We ran r2SCAN ΔSCF on r2SCAN+rVV10 geometries on a C atom (in C6H20HfN3O3Zr; bonded to 3 H and N; one of 6 alike) of the adsorbed product of the step Zr-O-H* + Hf(NMe2)4 → Zr-O-Hf(NMe2)3* + HNMe2 (earlier: ZrCl4 binds at O-H and loses Cl as HCl, then H2O replaces the grafted group's Cl with OH, releasing HCl (three times)) on α-cristobalite SiO2(101) with 4.9 Q³ silanols/nm² (adsorbate coverage of 0.61 per nm²) (remark: not checked against measurements; the product may have lower forms) and found that its core-level C 1s binding-energy shift relative to C bonded to 3 H and N in gaseous Hf(NMe2)4, a mean over 8 such atoms is -0.17 eV, its initial-state contribution to the C 1s core-level binding-energy shift relative to C bonded to 3 H and N in gaseous Hf(NMe2)4, averaged over 8 such atoms is 0.47 eV and its final-state effect on the carbon 1s binding-energy shift relative to carbon bonded to 3 H and N in gas-phase Hf(NMe2)4, averaged over 8 such sites is -0.64 eV.
When magnesium- and zirconium-codoped wurtzite AlN, with 8.33% and 8.33% of cation sites occupied, respectively ((0001) epitaxial film, +1% biaxial strain, alloy modeled by one Al40Mg4Zr4N48 SQS, polarization reversal of 48 formula units along the lowest path found without constraints) is calculated with r2SCAN+rVV10 (remark: not checked against measurements), the polarization switching barrier is 75.4 meV per formula unit.
When a 4-layer stack of GaS in AbbA BccB CaaC BccB stacking (sites lettered from the bottom, anions in capitals) is calculated with r2SCAN+rVV10, the interlayer spacing between layers 1 and 2 from the bottom (nearest atomic planes) is 3.187 Å, the interlayer spacing between layers 2 and 3 from the bottom (nearest atomic planes) is 3.181 Å and the interlayer spacing between layers 3 and 4 from the bottom (nearest atomic planes) is 3.187 Å.
When an Al-site vacancy adjacent to N replacing O in theta-Al2O3 (charge -1, spin 1/2, on the Al site with 4 O at a mean 1.77 Å and the O site with 3 Al at a mean 1.79 Å, about C1 symmetry, nucleus: Al with 5 O at 1.82 to 1.97 Å and 1 N at 2.02 Å, part of the defect, 2.02 Å from the atom with the most spin) is calculated with DD-PBE0 on HSE06 geometries (remark: this charge is never the stable one; the isotropic part lacks core polarization), the a_iso(²⁷Al) is -12.9 MHz and the ²⁷Al dipolar hyperfine coupling b (A∥ = a_iso + 2b) is 1.34 MHz.
When the band of the antisymmetric C-H stretch of CH2 bonded to C and Ir (one mode per cell) at the reacting site before the step ZnEt* → Zn* + Et* (earlier: ZnEt2 dissociates at its bond to Et) on Ir(111) (clean) (1.0 nm² supercell) is calculated with GGA-PBEsol (remark: such values missed their lab check in r2SCAN+rVV10), the harmonic frequency ω is 2995 cm-1.
We ran PBEsol on HSE06 geometries on O replacing C adjacent to a C antisite on the Si site in beta-CSi (3C polytype, charge +1, spin 1/2, about C3v symmetry, nucleus: Si with 4 C at 1.87 to 1.92 Å, 2.67 Å from the atom with the most spin, mean of 3 alike) (remark: the isotropic part lacks core polarization) and found that its ²⁹Si isotropic hf coupling (Axx + Ayy + Azz)/3 is -26.1 MHz and its anisotropic ²⁹Si hyperfine constant b (A∥ = a + 2b) is -2.11 MHz.
When Cl on O's site next to interstitial H in monoclinic ZrO2 [P21/c] (charge -1, at a 3-fold site of O, C1 symmetry, local vibrational mode: the 2nd highest of 3) is calculated with r²SCAN, the deuterium isotopic shift Δν in the harmonic approximation (D substituted for the defect H) is -315.2 cm-1 and the H/D wavenumber ratio in the harmonic approximation on deuteration of the defect is 1.382.
We ran RPBE ΔSCF on r2SCAN+rVV10 geometries on a C atom (in C9H15Pt; bonded to 3 C and Pt) of the adsorbed product of the step Pt(MeCp)Me3 → C9H15Pt* + H* (Pt(MeCp)Me3 dissociates at a C-H bond of the ring's methyl) on Pt(111) (clean surface) (adsorbate coverage of 0.94 per nm²) (remark: its lab check passed, but had no case like this; the program warned about the relaxation's electronic state; the product may have lower forms) and found that its C 1s core-level binding energy relative to EF (calibrated against one experimental peak) is 284.60 eV.
When Y replacing Hf adjacent to Sc replacing Hf in HfO4Zr [Pc] (polar orthorhombic phase, Hf and Zr in alternate (001) planes, charge -1, spin 1/2, about C1 symmetry, nucleus: O with 1 Sc at 2.05 Å, 1 Zr at 2.14 Å, 1 O at 2.33 Å and 1 Y at 2.43 Å, with the most spin) is calculated with HSE (remark: this charge is never the stable one), the smallest-magnitude principal value of the ¹⁷O hyperfine tensor is 35.2 MHz, the oxygen-17 hyperfine interaction tensor eigenvalue with the middle absolute value is 36.3 MHz, the ¹⁷O principal hyperfine coupling constant (largest in magnitude) is -223 MHz and the A_iso^core(¹⁷O) is 74.2 MHz.
When the Rh(C2H4)2(acac)/O2/H2 ABC-type thermal ALD process for Rh on Rh(100) (doses: 10 Pa for 2 s then 100 Pa for 10 s then 100 Pa for 10 s, with 5 s purges, acac: acetylacetonate) is calculated with a mean-field microkinetic model on optB88-vdW//rev-vdW-DF2 (worse than guessing on published processes) (remark: this model missed its lab check; the model has no sink for the precursor's carbon, so any that stays limits growth; saturation is unsure, as dense layers rebuild the surface), the minimum temperature of the ALD window, scanned from 50 to 400 °C is 100 °C.
We ran HSE06 on r2SCAN geometries on an O atom (neighbours Zn at 1.94 Å (which has 4 O), Zn at 1.95 Å (4 O), In at 2.01 Å (5 O); 2.44 Å from the defect) at an O vacancy holding two H (charge 0; as two H on metals; the missing O was bonded to 1 In and 2 Zn; nearest metals Zn at 2.0 Å, In at 2.1 Å, Zn at 2.3 Å, In at 3.4 Å and In at 3.4 Å) in amorphous In-Zn-O with In:Zn = 2:1 (remark: such values missed their lab check; a learned potential made the glass) and found that its NQCC C_Q for ¹⁷O is 5.58 MHz and its asymmetry ηQ of the quadrupole coupling tensor is 0.55.
When a free-standing (0001) film of 6 cation layers cut from wurtzite (P63mc) ZnO (2×2 cell, with 4 × (Cl⁻ added on the positive face and H⁺ added on the negative face) per 36 Å² cell) is calculated with r2SCAN+rVV10 (remark: not checked against measurements; includes the effect of the field from its faces' net charge), the surface excess energy per unit area relative to the parent crystal and gaseous HCl at 0 K, averaged over both sides is 0.543 J/m² and the total energy referenced to the bulk P63mc wurtzite crystal and isolated HCl molecules (T = 0 K) is 102.2 meV per cation.
When the reaction Mo(CH2CHCH2)(CO)2* → Mo(CH2CHCH2)(CO)* + CO* on Mo(111) is calculated with r2SCAN+rVV10//rev-vdW-DF2 (remark: this method puts whole depositions too far uphill), the reaction energy at infinite separation of the adsorbed species is 0.11 eV.
When a Zn atom (bonded to 4 O; 2.98 Å from the defect) at interstitial H (charge -1; as H on metal; nearest metals Zn at 1.7 Å, Ga at 1.8 Å, Ga at 2.7 Å, Zn at 2.8 Å and Zn at 3.0 Å) in amorphous Ga-Zn-O with Ga:Zn = 1:2 is calculated with HSE06 on r2SCAN geometries (remark: such values missed their lab check; a learned potential made the glass; usually not the lowest form at this charge; includes a lasting rearrangement of the glass), the ⁶⁷Zn NMR quadrupolar coupling parameter C_Q is 26.1 MHz.
When an O atom (bonded to 3 In and 1 Zn; 2.94 Å from the defect) at interstitial H (charge -1; as H on metal; nearest metals Zn at 1.7 Å, Zn at 1.7 Å, Zn at 2.6 Å, Zn at 2.7 Å and Zn at 3.0 Å) in amorphous In-Ga-Zn oxide (In:Ga:Zn = 2:1:3) is calculated with r²SCAN (remark: not checked against measurements; a learned potential made the glass; usually not the lowest form at this charge; includes a lasting rearrangement of the glass; without the cell's charged background, about 0.2 eV higher per unit of positive charge; with the core hole its sign may differ), the initial-state O 1s binding energy relative to the average for oxygen in the defect-free film is -0.18 eV and the initial-state O 1s core-level shift (CLS) from the same atom's binding energy in the pristine structure is 0.15 eV.
When an O atom (neighbours Ga at 1.87 Å (which has 5 O), Ga at 1.90 Å (4 O), Ga at 1.93 Å (5 O)) in non-crystalline Ga2O3 (pristine structure from quench run 8, 1 eV line broadening, absolute energy scale set by the measured peak of ZnO) is calculated with r2SCAN with a full core hole (remark: such values missed their lab check; a learned potential made the glass), the oxygen K-edge XAS onset (0.25 Mb cross-section threshold) is 532.74 eV, the O K-edge XAS intensity-weighted average energy (IWAE, 528–548 eV) is 538.95 eV, the O K-edge XAS peak position (1st of 5 peaks) is 534.6 eV, the photon energy of O K-edge absorption peak 2 of 5 is 538.7 eV, the O K-edge XANES peak position (peak 3 of 5) is 540.8 eV and the O K-edge NEXAFS peak position (4th of 5) is 542.7 eV.